First-principles data

| formula | space group | method | root-mean-square displacement of Cs along one axis at 0 K [Å] | root-mean-square displacement of Ti along one axis at 0 K [Å] | root-mean-square displacement of F along one axis at 0 K [Å] |
|---|---|---|---|---|---|
| Cs2TiF6 | No. 164 | DFT-r2SCAN | 0.048 | 0.046 | 0.074 |